First-principles data

Q: What does DFT-PBEsol give for GeSi4C5 (I-4)?
A: The D_calc is 3.827 g/cm³, the average nearest-neighbor distance is 1.894 angstrom, the lattice parameter a is 6.952 angstrom, the lattice constant c is 4.399 angstrom and the mean distance d_avg of the 4 nearest atoms from the Ge site is 1.972 angstrom.

Task: estimate the DFT-r2SCAN result for Ba3Ti2SnO9 (Cmmm) (+3.38% shear strain between [010] and [100]).
Answer: strain energy per atom 4.744 meV atom⁻¹ and τ_shear 3.382 GPa

In the lab, TiO2 (anatase, I41/amd) shows a hole mass of 0.8 m_e (298 K).
Q: What does DFT-PBEsol give for rutile titania (P42/mnm)?
A: The hole eff. mass (directional harmonic avg.) is 2.908 mₑ.

Task: estimate the PBE+D3(BJ) result for SnGe2SiO8 (C2) (-3% biaxial strain in the (100) plane).
Answer: theoretical bandgap 3.0 eV